Simulation summary

a-HfO$_2$ with an OH site density of 6.7 sites/nm², reaction [C3H4F3S]* + Hf(NMe2)4 → NMe2* + [C3H4F3S]Hf(NMe2)3 (Hf(NMe2)4 = tetrakis(dimethylamido)hafnium) at a full inhibitor layer of CF3C2H4SH (bound by CF3C2H4SH + OH* → C3H4SF3* + H2O; 3.3 per nm²), 1.19 nm² cell by HSE06-D3(BJ)//r2SCAN+rVV10 (remark: not checked against measurements; from a constrained structure, not a true saddle; one patch of a glass that a learned potential made) → transition-state energy relative to the separated reactants 0.99 eV, E$_a$ from the adsorbed state 1.80 eV